Simulation summary

Formula  Symmetry  Case  Theory  Remark  Result
HfSiC2  No. 156  -  PBEsol  -  low-frequency dielectric constant 18
Pb3ZrTi2O9  No. 25  V_Pb^× center (site 2 of 2), 30-atom host supercell  PBE  -  average outward displacement of the defect's nearest neighbors 0.168 Å; largest displacement magnitude among host-lattice atoms 0.599 Å
Te3SeO12  No. 2  -  PBE  doubtful  m_h* (harmonic average over directions) 5.686 m₀
ScInGa2Se6  P-3m1  neutral In interstitial, 40-atom cell, from the pure elements  r2SCAN  doubtful: it includes the strain energy of another functional's geometry  defect formation energy -1.9 eV
α-trigermanium tetranitride  -  V_N^× center (site 4 of 4), 28-atom host supercell  PBE  doubtful  net spin magnetization integrated over the cell 0.264 Bohr magnetons; largest atomic spin magnetic moment 0.021 Bohr magnetons
ordered LiTa0.5Nb0.5O3  No. 148  -  r²SCAN+D3(BJ)-ATM  -  cell volume per atom 11 Å3/atom
Hf3ZrO8  P-42m  In substituting for Zr, 1 in 4  r2SCAN  -  ΔE_sub 8.3 eV
Ta2S5  No. 12  -  SCAN  -  density of states within about 0.4 eV of the Fermi energy 0.187 states/eV per atom
NaSbTe2  No. 166  Te_i^× center, 28 atoms per supercell, pure elements as reference  PET-OMat-S+D3(BJ) (machine-learned potential)  -  defect formation energy 1.7 eV
ScNi2  Fd-3m  Ta substituting for Sc, 1 in 8  SevenNet-0 (machine-learned potential)  -  ΔE_sub 0.9 eV
L10 NiPd  No. 123  -  PBE  -  density of states within about 0.4 eV of the Fermi energy 1.518 states/eV per atom; spin polarization around the Fermi energy -65.55 %; largest atomic spin magnetic moment 0.816 Bohr magnetons
Pt3Al  I4/mcm  neutral Pt-on-Al antisite, 32-atom cell  r2SCAN  -  density of states within about 0.4 eV of the Fermi energy 0.702 states/eV per atom
4H-carborundum  -  B_C center (site 1 of 2), biaxial ε_∥ = -1.6% on (0001), doping level 1/16  PBEsol  -  unit-cell edge length a 3.030 Å; c lattice constant 10.21 Å; average nearest-neighbor distance at the 4-coordinate dopant site 1.929 Å; change in cell volume per atom 0.969 %
ordered TiSi0.75Ge0.25  No. 69  V_Ge^× center, 32 atoms per supercell, pure elements as reference  r2SCAN  -  defect formation energy 1.8 eV
Cs2NaAlCl6  No. 225  V_Cl^× center, 30-atom host supercell  PBEsol  -  largest displacement magnitude among host-lattice atoms 0.088 Å
ordered NbWS2.5Te1.5  No. 8  -  PBE+D3(BJ)  -  ΔE_f -0.8 eV/atom